We ran PBE0-D3(BJ) on the gas-phase reaction Ti(C5Me5)Cl3 → Ti(C5Me5)Cl2 + Cl and found that its Ti-Cl bond distance to the departing ligand in the reactant complex is 2.226 angstrom, its sum of Wiberg-Mayer bond orders to the leaving ligand is 0.92, its reciprocal of the compliance constant of the bond that breaks is 206 N/m, its q_Bader(leaving ligand) in the reactant is -0.59 e and its De to unrelaxed fragments is 414 kJ/mol.
We ran PBE0-D3(BJ) on the gas-phase reaction TiCl3(acac) → TiCl2(acac) + Cl (acac: acetylacetonato) and found that its Ti-Cl bond distance to the departing ligand in the reactant complex is 2.225 angstrom, its sum of Wiberg-Mayer bond orders to the leaving ligand is 0.96, its reciprocal of the compliance constant of the bond that breaks is 205 N/m, its q_Bader(leaving ligand) in the reactant is -0.57 e and its De to unrelaxed fragments is 366 kJ/mol.